Computed values

PW91 run on LiAg3Cl2Br2 (P4mm, no. 99) (remark: doubtful: it includes the strain energy of another functional's geometry) finished: formation energy = -0.8 eV per atom